We ran r2SCAN+rVV10 on single-layer TiOI2 with the NbOI2-type structure (polar input structure, geometry optimized) and found that its periodicity along the metal-oxygen chain axis is 3.810 Å, its lattice constant along the halogen-bridged axis is 7.812 Å and its metal dimerization, long minus short metal-metal distance across the halogen bridges is 0.001 Å.

When a single NbOI2-type layer of TaOFCl placed with F at the top and Cl at the bottom (polar input structure, geometry optimized) is calculated with DFT-LDA (remark: not checked against measurements; it has no polar well), the periodicity along the metal-oxygen chain axis is 3.808 Å, the lattice constant along the halogen-bridged axis is 6.217 Å, the thickness from atomic positions (z_max − z_min) is 3.48 Å, the metal dimerization, long minus short metal-metal distance across the halogen bridges is 0.647 Å and the electrostatic potential step ΔV (upper minus lower vacuum) is -1.136 V.

We ran r2SCAN meta-GGA on 2D NbOI2 (monolayer, NbOI2 prototype) (+4% uniaxial strain along the halogen-bridged axis, other axis clamped, relaxed from a polar start) (remark: not checked against measurements) and found that its periodicity along the metal-oxygen chain axis is 3.916 Å, its lattice constant along the halogen-bridged axis is 7.852 Å, its thickness from atomic positions (z_max − z_min) is 4.51 Å, its metal dimerization, long minus short metal-metal distance across the halogen bridges is 1.321 Å, its in-plane dipole moment per unit area (2D polarization) is 127 pC/m and its cation effective charge over the full polar displacement is 9.3 e.